amorphous indium gallium zinc oxide with an atomic ratio of In:Ga:Zn = 5:1:6, O atom (bonded to 1 In and 3 Zn; 3.10 Å from the defect) at an O vacancy (charge +2; the missing O was bonded to 4 In; nearest metals In at 1.8 Å, In at 2.2 Å, In at 2.2 Å, In at 2.8 Å and In at 3.6 Å) by LAK on r2SCAN geometries (remark: such values missed their lab check; a learned potential made the glass; includes a lasting rearrangement of the glass) → ¹⁷O NMR quadrupolar coupling parameter C_Q -1.71 MHz
amorphous phase of InGaZnO4 (270 K/ps quench), O atom (bonded to 2 In, 1 Ga and 1 Zn; 3.41 Å from the defect) at an O vacancy holding one H (charge +1; as H on metal; the missing O was bonded to 2 In and 2 Zn; nearest metals Zn at 1.8 Å, Zn at 1.8 Å, In at 2.6 Å, In at 2.7 Å and Ga at 2.8 Å) by HSE06 on r2SCAN geometries (remark: such values missed their lab check; a learned potential made the glass) → ¹⁷O NMR quadrupolar coupling parameter C_Q -2.09 MHz
amorphous indium gallium zinc oxide with an atomic ratio of In:Ga:Zn = 2:2:1, O atom (bonded to 2 In and 1 Ga; 3.76 Å from the defect) at interstitial H (charge -1; as H on metal; nearest metals In at 1.7 Å, Ga at 2.5 Å, Ga at 2.6 Å, Ga at 3.3 Å and Ga at 3.3 Å) by HSE06 on r2SCAN geometries (remark: such values missed their lab check; a learned potential made the glass; the structure isn't a minimum in HSE06; usually not the lowest form at this charge) → ¹⁷O NMR quadrupolar coupling parameter C_Q 4.86 MHz
amorphous In-Ga-Zn oxide (In:Ga:Zn = 1:4:1), O atom (bonded to 1 In, 2 Ga and 1 Zn; to 1 In and 2 Ga without the defect; 3.51 Å from the defect) at interstitial H (charge -1; as a hydroxyl; nearest metals Ga at 2.4 Å, Ga at 2.5 Å, In at 2.6 Å, Ga at 2.7 Å and In at 2.9 Å) by LAK on r2SCAN geometries (remark: such values missed their lab check; a learned potential made the glass; metals trap two of the electrons, and in HSE06 such forms are almost never as stable as charge +1; includes a lasting rearrangement of the glass) → ¹⁷O NMR quadrupolar coupling parameter C_Q 3.18 MHz
amorphous indium gallium zinc oxide with an atomic ratio of In:Ga:Zn = 1:1:4, O atom (bonded to 1 In and 2 Zn; 3.31 Å from the defect) at interstitial H (charge -1; as a hydroxyl; nearest metals Ga at 2.5 Å, Zn at 2.7 Å, In at 2.8 Å, Ga at 3.4 Å and Zn at 3.6 Å) by HSE06 on r2SCAN geometries (remark: such values missed their lab check; a learned potential made the glass; metals trap two of the electrons, and in HSE06 such forms are almost never as stable as charge +1; includes a lasting rearrangement of the glass) → ¹⁷O NMR quadrupolar coupling parameter C_Q 4.30 MHz
amorphous In-Ga-Zn oxide (In:Ga:Zn = 1:1:2), O atom (bonded to 2 In, 1 Ga and 1 Zn at 2.03 to 2.19 Å), defect-free, quenched sample 3 by LAK on r2SCAN geometries (remark: such values missed their lab check; a learned potential made the glass) → ¹⁷O NMR quadrupolar coupling parameter C_Q 3.13 MHz
amorphous In-Ga oxide (In:Ga = 2:1), O atom (bonded to 4 In at 2.12 to 2.33 Å), defect-free, quenched sample 1 by r2SCAN with semicore states (remark: such values missed their lab check; a learned potential made the glass; the sign means little, as η is near 1) → ¹⁷O NMR quadrupolar coupling parameter C_Q -1.52 MHz
amorphous indium zinc oxide with an atomic In:Zn ratio of 5:1, O atom (bonded to 4 In; 2.80 Å from the defect) at an O vacancy holding two H (charge +2; as one H on metal and a hydroxyl; the missing O was bonded to 3 In; nearest metals In at 2.1 Å, In at 2.1 Å, In at 2.3 Å, In at 3.4 Å and In at 3.6 Å) by r²SCAN (remark: such values missed their lab check; a learned potential made the glass; includes a lasting rearrangement of the glass) → ¹⁷O NMR quadrupolar coupling parameter C_Q 1.21 MHz, asymmetry parameter of the nuclear quadrupole interaction 0.43
amorphous indium gallium zinc oxide with an atomic ratio of In:Ga:Zn = 3:1:2, O atom (bonded to 3 In and 1 Ga at 1.90 to 2.33 Å), sample 5, generated by quenching, no defect introduced by HSE06 on r2SCAN geometries (remark: such values missed their lab check; a learned potential made the glass) → ¹⁷O NMR quadrupolar coupling parameter C_Q -2.02 MHz
amorphous Ga-Zn oxide (Ga:Zn = 1:1), O atom (bonded to 1 Ga and 2 Zn; to 1 Ga and 3 Zn without the defect; 2.66 Å from the defect) at interstitial H (charge +1; as a hydroxyl; nearest metals Ga at 2.4 Å, Ga at 2.6 Å, Zn at 2.6 Å, Zn at 2.6 Å and Zn at 2.6 Å) by HSE06 on r2SCAN geometries (remark: such values missed their lab check; a learned potential made the glass; includes a lasting rearrangement of the glass) → ¹⁷O NMR quadrupolar coupling parameter C_Q 5.18 MHz
In2O3 in the amorphous phase, O atom (bonded to 5 In; to 4 In without the defect; 3.62 Å from the defect) at interstitial H (charge -1; as a hydroxyl; nearest metals In at 2.6 Å, In at 2.7 Å, In at 2.8 Å, In at 2.9 Å and In at 2.9 Å) by HSE06 on r2SCAN geometries (remark: such values missed their lab check; a learned potential made the glass; it may ionize in a larger cell; metals trap two of the electrons, and in HSE06 such forms are almost never as stable as charge +1; includes a lasting rearrangement of the glass) → ¹⁷O NMR quadrupolar coupling parameter C_Q 2.49 MHz
amorphous indium gallium zinc oxide with an atomic ratio of In:Ga:Zn = 1:3:2, O atom (bonded to 2 Ga and 2 Zn at 1.86 to 2.13 Å), sample 5, generated by quenching, no defect introduced by LAK on r2SCAN geometries (remark: such values missed their lab check; a learned potential made the glass) → ¹⁷O NMR quadrupolar coupling parameter C_Q -2.37 MHz
amorphous indium gallium zinc oxide with an atomic ratio of In:Ga:Zn = 2:1:1, O atom (bonded to 3 In; 3.20 Å from the defect) at an O vacancy holding one H (charge +1; as H on metal; the missing O was bonded to 3 In and 1 Zn; nearest metals Zn at 1.9 Å, In at 2.1 Å, In at 2.5 Å, In at 2.6 Å and Zn at 3.5 Å) by r²SCAN (remark: such values missed their lab check; a learned potential made the glass) → ¹⁷O NMR quadrupolar coupling parameter C_Q 5.32 MHz, asymmetry parameter of the nuclear quadrupole interaction 0.46
amorphous indium gallium zinc oxide with an atomic ratio of In:Ga:Zn = 4:1:1, O atom (bonded to 3 In and 1 Zn; 3.84 Å from the defect) at interstitial H (charge -1; as H on metal; nearest metals In at 1.8 Å, Zn at 2.1 Å, In at 2.6 Å, Zn at 2.8 Å and In at 3.0 Å) by r²SCAN (remark: such values missed their lab check; a learned potential made the glass; usually not the lowest form at this charge) → ¹⁷O NMR quadrupolar coupling parameter C_Q -2.00 MHz, asymmetry parameter of the nuclear quadrupole interaction 0.38
amorphous In-Ga-Zn oxide (In:Ga:Zn = 10:1:1), O atom (bonded to 4 In; 2.76 Å from the defect) at an O vacancy holding one H (charge +1; as H on metal; the missing O was bonded to 2 In, 1 Ga and 1 Zn; nearest metals In at 2.1 Å, Zn at 2.2 Å, In at 2.2 Å, Ga at 2.4 Å and In at 3.6 Å) by HSE06 on r2SCAN geometries (remark: such values missed their lab check; a learned potential made the glass) → ¹⁷O NMR quadrupolar coupling parameter C_Q 2.80 MHz
Ga2O3 in the amorphous phase, O atom (bonded to 3 Ga; 3.96 Å from the defect) at interstitial H (charge -1; as H on metal; nearest metals Ga at 1.6 Å, Ga at 2.0 Å, Ga at 2.7 Å, Ga at 2.8 Å and Ga at 3.2 Å) by LAK on r2SCAN geometries (remark: such values missed their lab check; a learned potential made the glass; usually not the lowest form at this charge) → ¹⁷O NMR quadrupolar coupling parameter C_Q 4.51 MHz
amorphous gallium zinc oxide with an atomic Ga:Zn ratio of 2:1, O atom (bonded to 2 Ga and 1 Zn at 1.81 to 1.99 Å) (the 2nd highest in coupling of 3 such), sample 1, generated by quenching, no defect introduced by LAK on r2SCAN geometries (remark: such values missed their lab check; a learned potential made the glass) → ¹⁷O NMR quadrupolar coupling parameter C_Q 4.98 MHz
amorphous indium zinc oxide with an atomic In:Zn ratio of 1:5, O atom (bonded to 4 Zn at 1.91 to 2.02 Å), sample 2, generated by quenching, no defect introduced by r2SCAN with semicore states (remark: such values missed their lab check; a learned potential made the glass) → ¹⁷O NMR quadrupolar coupling parameter C_Q 3.32 MHz
amorphous indium zinc oxide with an atomic In:Zn ratio of 1:2, O atom (bonded to 2 In and 2 Zn at 1.99 to 2.23 Å) (the higher in coupling of 2 such), sample 1, generated by quenching, no defect introduced by r²SCAN (remark: such values missed their lab check; a learned potential made the glass) → ¹⁷O NMR quadrupolar coupling parameter C_Q 2.58 MHz, asymmetry parameter of the nuclear quadrupole interaction 0.56
amorphous In-Ga-Zn oxide (In:Ga:Zn = 1:2:1), O atom (bonded to 1 In and 3 Ga; to 2 In and 2 Ga without the defect; 2.12 Å from the defect) at an O vacancy (charge 0; the missing O was bonded to 1 In and 2 Ga; nearest metals In at 1.6 Å, Ga at 1.7 Å, Ga at 2.1 Å, Ga at 3.5 Å and Ga at 3.7 Å) by LAK on r2SCAN geometries (remark: such values missed their lab check; a learned potential made the glass) → ¹⁷O NMR quadrupolar coupling parameter C_Q 2.43 MHz
amorphous indium gallium zinc oxide with an atomic ratio of In:Ga:Zn = 5:1:3, O atom (bonded to 4 In; to 3 In without the defect; 3.79 Å from the defect) at an O vacancy holding one H (charge -1; as H on metal; the missing O was bonded to 3 In and 1 Zn; nearest metals In at 1.7 Å, Zn at 2.1 Å, In at 2.5 Å, In at 2.6 Å and In at 3.4 Å) by HSE06 on r2SCAN geometries (remark: such values missed their lab check; a learned potential made the glass; it may ionize in a larger cell; metals trap two of the electrons, and in HSE06 such forms are almost never as stable as charge +1) → ¹⁷O NMR quadrupolar coupling parameter C_Q 2.40 MHz
amorphous In-Zn oxide (In:Zn = 2:1), O atom (bonded to 3 In and 1 Zn; 2.68 Å from the defect) at interstitial H (charge -1; as a hydroxyl; nearest metals In at 2.3 Å, Zn at 2.3 Å, In at 2.4 Å, In at 2.5 Å and In at 2.9 Å) by r²SCAN (remark: such values missed their lab check; a learned potential made the glass; it may ionize in a larger cell; metals trap two of the electrons, and in HSE06 such forms are almost never as stable as charge +1; includes a lasting rearrangement of the glass) → ¹⁷O NMR quadrupolar coupling parameter C_Q 2.87 MHz, asymmetry parameter of the nuclear quadrupole interaction 0.85
amorphous indium gallium zinc oxide with an atomic ratio of In:Ga:Zn = 1:3:6, O atom (bonded to 1 Ga and 3 Zn; 2.47 Å from the defect) at an O vacancy holding one H (charge -1; as H on metal; the missing O was bonded to 1 Ga and 3 Zn; nearest metals Zn at 1.4 Å, Zn at 1.4 Å, Zn at 1.6 Å, Zn at 3.4 Å and Zn at 3.4 Å) by r²SCAN (remark: such values missed their lab check; a learned potential made the glass; metals trap two of the electrons, and in HSE06 such forms are almost never as stable as charge +1; the sign means little, as η is near 1) → ¹⁷O NMR quadrupolar coupling parameter C_Q 3.92 MHz, asymmetry parameter of the nuclear quadrupole interaction 0.94
amorphous indium gallium zinc oxide with an atomic ratio of In:Ga:Zn = 3:1:1, O atom (bonded to 4 In at 2.12 to 2.38 Å), sample 3, generated by quenching, no defect introduced by r²SCAN (remark: such values missed their lab check; a learned potential made the glass) → ¹⁷O NMR quadrupolar coupling parameter C_Q 3.00 MHz, asymmetry parameter of the nuclear quadrupole interaction 0.70